{"formula": "BaGa₂SiSe₆", "sg": "P1", "xc": "r2SCAN+rVV10", "elastic constant (C11) [GPa]": 71.6, "elastic constant (C12) [GPa]": 19.9, "elastic constant (C13) [GPa]": 10.8, "elastic constant (C22) [GPa]": 68.1, "elastic constant (C23) [GPa]": 21.0, "elastic constant (C33) [GPa]": 71.1}
{"formula": "Ag₂Hg₇P₈I₆", "sg": "C2/m", "xc": "r2SCAN+rVV10", "elastic constant (C11) [GPa]": 77.2, "elastic constant (C12) [GPa]": 29.5, "elastic constant (C13) [GPa]": 41.9, "elastic constant (C22) [GPa]": 92.8, "elastic constant (C23) [GPa]": 51.0, "elastic constant (C33) [GPa]": 77.0}
{"formula": "ZrTaRu₂Si₂", "sg": "Pm", "xc": "r²SCAN", "elastic constant (C46) [GPa]": 1.1}
{"formula": "Ti₆FeIr", "sg": "I4/mmm", "xc": "r²SCAN", "elastic constant (C11) [GPa]": 182, "elastic constant (C12) [GPa]": 98.0, "elastic constant (C13) [GPa]": 109, "elastic constant (C33) [GPa]": 182, "elastic constant (C44) [GPa]": 75.9, "elastic constant (C66) [GPa]": 79.0}
{"formula": "Rb2GeS3", "sg": "C2/m", "xc": "r2SCAN+rVV10", "elastic constant (C46) [GPa]": -2.2}
{"formula": "YSc₅N₆", "sg": "C2/m", "xc": "r²SCAN", "elastic constant (C46) [GPa]": -10.8}
{"formula": "BaPd2Al3", "sg": "Cmcm", "xc": "r²SCAN", "elastic constant (C11) [GPa]": 124, "elastic constant (C12) [GPa]": 74.9, "elastic constant (C13) [GPa]": 38.6, "elastic constant (C22) [GPa]": 135, "elastic constant (C23) [GPa]": 65.5, "elastic constant (C33) [GPa]": 184}
{"formula": "Co2Ni6Rh", "sg": "C2/m", "xc": "r²SCAN", "elastic constant (C44) [GPa]": 161, "elastic constant (C55) [GPa]": 87.9, "elastic constant (C66) [GPa]": 147, "elastic constant (C15) [GPa]": 27.5, "elastic constant (C25) [GPa]": 21.4, "elastic constant (C35) [GPa]": -36.4}